DFT results

clean Ru(0001) surface, Ru atom (in C14H17Ru; bonded to 10 C) of the adsorbed product of the step Ru(EtCp)2 → C14H17Ru* + H* (Ru(EtCp)2 dissociates at a C-H bond of an ethyl's CH3), at a coverage of 0.99/nm² | PBEsol ΔSCF on r²SCAN+rVV10 geometries (remark: its lab check passed, but had no case like this; the product may have lower forms; a charge-transfer final state, so the main line may lie higher; less sure for a transition metal in a compound) | core-level Ru 3d5/2 binding energy (from the Fermi level, calibrated to one measured line) 280.25 eV | core-level Ru 3d5/2 binding-energy shift (relative to the substrate's own line) 0.26 eV